Na2CrOsO6 (Fm-3m) was studied in r²SCAN, where its formation enthalpy equals -1.71 eV/atom. Within r²SCAN+D4, TaXeF₇ (No. 4) is found to have a formation enthalpy of -2.53 eV/atom. Within PBE, Tm₃Pd₄Zn₄ (No. 71) is found to have a formation enthalpy of -0.70 eV/atom. Within r²SCAN, BaPb₂V₂O₈ (No. 166) is found to have a formation enthalpy of -2.42 eV/atom.